gas-phase reaction CH3CH2CH2CH2CH3 → CH3CH2CH2CH2 + CH3 | PBE0-D3(BJ) (remark: not checked against measurements) | molar enthalpy of reaction at 298 K 363.6 kJ mol⁻¹ | entropy of reaction at 298 K and 1 bar 182 J/(mol K)
vapor-phase ligand metathesis of TiBr$_{4}$ with AlH$_{3}$ giving TiHBr$_{3}$ and AlH$_{2}$Br | r2SCAN-D4//ωB97X-D3(BJ) (remark: not checked against measurements) | enthalpy change from reactants to products at 298 K 23.4 kJ mol⁻¹
gas-phase reaction Rh(MeCp)(CO)2 + H2 → RhH(CO)2 + MeCpH | ωB97M(2)//PBE0-D3(BJ) (remark: not checked against measurements) | reaction enthalpy change, ΔH$_{rxn}$ (298 K) 207.9 kJ mol⁻¹
gas-phase reaction TiEtCl3 → TiHCl3 + C2H4 | ωB97M-V//PBE0-D3(BJ) (remark: not checked against measurements) | reaction enthalpy change, ΔH$_{rxn}$ (298 K) 146.1 kJ mol⁻¹ | G(products) − G(reactants) at 298 K and 1 bar 104 kJ mol⁻¹ | G(products) − G(reactants) at 500 K and 1 bar 73 kJ mol⁻¹ | G(products) − G(reactants) at 700 K and 1 bar 44 kJ mol⁻¹
gas-phase reaction Rh(C5Me5)(cod) + H2 → RhH(cod) + C5Me5H, cod: 1,5-cyclooctadiene | ωB97M(2)//PBE0-D3(BJ) (remark: not checked against measurements; far from the other functionals) | reaction enthalpy change, ΔH$_{rxn}$ (298 K) 257.3 kJ mol⁻¹
gas-phase reaction Ru(CH2CHCHCH2)(CO)3 → Ru(CO)3 + CH2CHCHCH2 | CCSD(T)//PBE0-D3(BJ) (remark: not checked against measurements) | molar enthalpy of reaction at 298 K 281.2 kJ mol⁻¹
gas-phase reaction SiH3N(C(CH3)(NCH(CH3)2))(CH(CH3)2) → SiH3N(C(CH3)(NCHCH3))(CH(CH3)2) + CH3 | ωB97M-V//PBE0-D3(BJ) (remark: not checked against measurements) | molar enthalpy of reaction at 298 K 318.1 kJ mol⁻¹
gas-phase reaction P(OtBu)3 + NH3 → P(NH2)(OtBu)2 + tBuOH | r2SCAN-D4//PBE0-D3(BJ) (remark: not checked against measurements) | reaction enthalpy change, ΔH$_{rxn}$ (298 K) 33.2 kJ mol⁻¹